diniobium carbide (Nb2C) (P-3m1) by PBEsol => ΔH_f -0.6 eV/atom [lab value: Nb2C (phase not stated): formation enthalpy -190 kJ/mol (298 K)]
MoWB4 (R3m), 1 + 1 superlattice by PBEsol => ΔH_f -0.4 eV/atom
Bi4Co2YLa (P4mm), superlattice period 1 + 1 by PBEsol => ΔH_f -0.4 eV/atom
Ag2CaSr3Sb2 (P-4m2) by MACE-MPA-0 (machine-learned potential) => ΔH_f -0.7 eV/atom
TiZrGe (P4/nmm) by PBEsol => ΔH_f -0.8 eV/atom
ScTe (P63/mmc) by PBEsol => ΔH_f -1.2 eV/atom
MgMnW2O8 (P-1), 2 + 2 superlattice by PBEsol (remark: not the ground state) => ΔH_f -2.2 eV/atom
Co2Ir4MoTa (Pm), superlattice period 1 + 1 by r2SCAN => ΔH_f -0.3 eV/atom
CuIn2AsS2 (I-4m2) by r2SCAN => ΔH_f -0.5 eV/atom
LaGaTeSe (Pm), 2 + 2 superlattice by PBEsol => ΔH_f -1.2 eV/atom
MoNbB4 (P6/mmm), superlattice period 2 + 2 by RPA@r2SCAN => ΔH_f -0.5 eV/atom
ScKO2 (P63/mmc) by SevenNet-0 (machine-learned potential) => ΔH_f -2.8 eV/atom